| Compound | System | Method | Remark | Result |
|---|---|---|---|---|
| heavily lead-doped AlN (P63mc, 2.78% of the aluminum replaced, 1.3×10²¹ dopant atoms/cm³) | regularly spaced neutral dopants, constrained to the pristine r2SCAN cell, no SO coupling | HSE06 on r²SCAN geometries | not checked against measurements | calculated centre of gravity of the minority-spin impurity band in the band gap above the top of the valence band 4.31 eV; calculated minimum energy E_min of the impurity-derived minority-spin gap states (vs. VBM) 4.11 eV; calculated highest energy of the dopant-induced gap band in the minority spin channel with respect to the VBM 4.39 eV; band filling of the minority-spin impurity states in the gap 0.0 %; Pb-projected weight of the in-gap impurity band (minority spin) 36 %; projection of the spin-down (minority) in-gap impurity band onto the atoms adjacent to Pb 50 % |
| P-4m2 InAlP2 with 3.4×10²⁰ Ge atoms/cm³ occupying 3.12% of the In positions | ordered-alloy model without spin-orbit coupling, periodic arrangement of neutral dopant atoms, undoped bulk r2SCAN cell dimensions | TASK on r²SCAN geometries | not checked against measurements | calculated centre of gravity of the minority-spin impurity band in the band gap above the top of the valence band 2.25 eV; calculated minimum energy E_min of the impurity-derived minority-spin gap states (vs. VBM) 1.98 eV; calculated highest energy of the dopant-induced gap band in the minority spin channel with respect to the VBM 2.36 eV; band filling of the minority-spin impurity states in the gap 3 %; Ge-projected weight of the in-gap impurity band (minority spin) 27 %; projection of the spin-down (minority) in-gap impurity band onto the atoms adjacent to Ge 40 % |
| F-43m SiGe host with nitrogen incorporated at 0.926% of the germanium lattice positions (2.2×10²⁰ cm⁻³) | ordered alloy, periodic dopants (q = 0, site sym. 3m), undoped r2SCAN cell, w/o SOC | TASK on r²SCAN geometries | not checked against measurements | calculated centre of gravity of the minority-spin impurity band in the band gap above the top of the valence band 1.01 eV; calculated minimum energy E_min of the impurity-derived minority-spin gap states (vs. VBM) 0.86 eV; calculated highest energy of the dopant-induced gap band in the minority spin channel with respect to the VBM 1.04 eV; band filling of the minority-spin impurity states in the gap 0.0 %; N-projected weight of the in-gap impurity band (minority spin) 9 %; projection of the spin-down (minority) in-gap impurity band onto the atoms adjacent to N 30 % |